DFT results

With r2SCAN + spin-orbit coupling, we obtain for Mn2AlSi [I4/mmm] a magnetic anisotropy constant K of -0.0058 MJ/m³ and a magnetic anisotropy energy (MAE) of -0.0009 meV per magnetic atom.

Calculations on Ti<sub>2</sub>FePt [P4/mmm, #123] with r2SCAN + spin-orbit coupling yield a magnetic anisotropy constant K of -0.071 MJ/m³ and a magnetic anisotropy energy (MAE) of -0.026 meV per magnetic atom.